{"compound": "tetragonal MnFeSe2", "space_group": "P-4m2, tetragonal", "system": "uniaxial [001] strain of +1.5%", "method": "rev-vdW-DF2", "volume [Å³ per atom]": 18.3}
{"compound": "InAl2PSb2", "space_group": "Cm", "method": "DFT (r2SCAN)", "volume [Å³ per atom]": 27.8}
{"compound": "orthorhombic TiTa3B4", "space_group": "Pmm2, orthorhombic", "system": "uniaxial [001] strain of +1.2%", "method": "PET-OMat-S (machine-learned potential)", "volume [Å³ per atom]": 11.3}
{"compound": "trigonal Ge3Sn8C", "space_group": "P3m1, trigonal", "system": "biaxial ε_∥ = +3%, (0001) plane", "method": "DFT (r2SCAN)", "volume [Å³ per atom]": 30.2}